Simulation summary

Within DFT (LDA), an In_Cd center (next to 1 S, 2 Se and 1 Te) in ordered CdS0.2Se0.2Te0.6 [P1] (1 in 15) (remark: doubtful: it includes the strain energy of another functional's geometry) is found to have a substitution energy of 0.75 eV.
Within DFT-r2SCAN, a (11-20) slab of ordered Ba0.75Sr0.25 [P-6m2] (8.6 Å film) is found to have a WF of 2.35 eV.
Within DFT-PBEsol, the (100) surface of LaAg5Zn7 [C2] (9.1 Å film) is found to have a WF of 4.22 eV.
Within DFT-HSE06, a (001) slab of AlO3Y [Pnma] (10.3 Å film) is found to have a surface formation energy of 1.67 J m⁻².
A (110) slab of Pb4SSe4Sn [C2/m] (8.1 Å film) was studied in MS-PBEl, where its calculated bandgap equals 1.17 eV.
ordered In0.125Ga0.625Al0.25Sb [P1] was studied in DFT-r2SCAN, where its lattice constant a equals 4.376 Å, its b-axis lattice constant equals 7.551 Å and its c lattice constant equals 15.06 Å.
Within DFT-r2SCAN, a (100) slab of GaMgPd [Pnma] (11.6 Å film) is found to have a DOS within ~0.2 eV of E_F of 0.391 states/eV per atom.
Within BEEF-vdW, quaternary Heusler CoCrFeGe [F-43m] is found to have a DOS within ~0.2 eV of E_F of 0.698 states/eV per atom, a ⟨v_F⟩ of 1.433 10⁵ m/s, a spin polarization P close to the Fermi level of 97.73 % and a maximum local spin moment of 1.724 μ_B.
Ga2Ir2La [I4/mmm] was studied in HISS, where its DOS within ~0.4 eV of E_F equals 0.343 states/eV per atom.
Within DFT (LDA), a (101) slab of Ga2Te5 [I4/m] (20.6 Å film) is found to have an E_vac − E_CBM of 4.46 eV.
Within DFT-HSE06, a Hf_Ti center in NTi2Zn [P6_3/mmc] (1 in 16) is found to have a DOS within ~0.4 eV of E_F of 0.341 states/eV per atom.
A (110)-oriented film of MnRhZr2 (about 11 Å thick) was studied in DFT-PBEsol, where its magnetic moment per atom equals 0.22 μB/atom.
HfTi2Zn3 [P4/mmm] was studied in DFT-r2SCAN, where its calculated bandgap equals 0.00 eV.
Sr2Pd2Zn3 [C2/m] was studied in DFT-HSE06, where its calculated bandgap equals 0.00 eV.
A neutral Ti-on-Sn antisite in Ti4AlSnC2 [P-6m2] (32-atom cell) was studied in DFT-PBEsol, where its DOS within ~0.4 eV of E_F equals 0.560 states/eV per atom.
Within DFT-HSE06, a v_Hf× center in AgHf2Nb [P4/mmm] (32-atom cell) is found to have a DOS within ~0.4 eV of E_F of 0.797 states/eV per atom.
Cs4Fe4TeI15 [P1] was studied in TASK (remark: not the ground state), where its calculated largest gap near E_F equals 0.749 eV and its calculated electronic gap between occupied and empty levels equals 0.749 eV.
A (0001) slab of MoPd3Pt3 [P6_3/m] (4.5 Å film) was studied in vdW-DF-cx, where its DOS within ~0.2 eV of E_F equals 1.240 states/eV per atom.
A Si_Ga center in ordered YCu2Ga0.5Al1.5 [P-4m2] (1 in 4) was studied in DFT-PBEsol, where its DOS within ~0.4 eV of E_F equals 0.475 states/eV per atom.
Within DFT-PBEsol, BaGeZn [Cmcm] is found to have a DOS within ~0.4 eV of E_F of 0.405 states/eV per atom.
The (100) surface of Pb2CdS3 [Immm] (4.0 Å film) was studied in TPSS, where its E_vac − E_VBM equals 4.85 eV.
Within DFT-PBEsol, AgAs2PdSr [P4/nmm] is found to have a minimum optical phonon frequency ω_min at the Γ point (imaginary modes negative) of 54.94 cm⁻¹.
A v_Si× center in Ni3Si2Y [P6_3/mmc] (36-atom cell) was studied in r2SCAN-L, where its DOS within ~0.4 eV of E_F equals 0.617 states/eV per atom.
Within DFT-r2SCAN, a (110) slab of CoIr2Pt [P4mm] (3.8 Å film) (remark: doubtful: it includes the strain energy of another functional's geometry) is found to have a surface formation energy of 2.62 J m⁻².